Computed values

Compound & Space group & Case & Theory & Remark & Result \\
\hline
ScAlTeO$_{6}$(10-11) & P-31c & half a layer of ScO$_{2}$ termination above Al, from the bulk band edges & HSE06 & - & EA 2.61 eV \\
AgAsSeO$_{6}$(10-10) & P312 & Se termination above 2 O, from the bulk band edges & HSE06 & - & ionisation energy 7.39 eV \\
c-diindium trioxide & - & complex formed by the oxygen self-interstitial and the oxygen self-interstitial & PBE0 & - & trap level E$_{t}$ − E$_{v}$ (2+/+) 1.07 eV; trap level E$_{t}$ − E$_{v}$ (+/0) 1.48 eV; trap level E$_{t}$ − E$_{v}$ (0/2−) 2.79 eV \\
orthorhombic disilicon dinitride oxide & - & H$_{i}$ migration, +1 charge state & r2SCAN & this method missed its lab check & migration barrier along [0 0 1] 1.61 eV \\
CsSbSe$_{2}$(0 1 0) & P2$_{1}$/c & half a layer of Se termination above Sb, Se, Cs, Cs, Se, Sb, 2 Se and Sb & r²SCAN+rVV10 & - & energy of filled surface states above the top of the valence band 0.13 eV; direction-averaged surface stress (tensile positive) 0.1 N/m \\
Cu$_{2}$SiSeS$_{2}$ & Imm2 & vanadium substituting for copper & r²SCAN with HSE06 band edges & further charges may be stable & number of singly occupied orbitals in the +2 charge state 2; number of singly occupied orbitals in the +1 charge state 3 \\
CaSn0.625Zr0.375O3 & Pnma & random alloy & r2SCAN & - & cell volume per atom 12.6 Å³ per atom \\
Ba$_{2}$BiSbO$_{6}$ & C2/m & silicon substituting for antimony, under the most favorable growth conditions for the defect & r²SCAN with HSE06 band edges & - & defect formation energy E^f for a mid-gap Fermi level 2.43 eV \\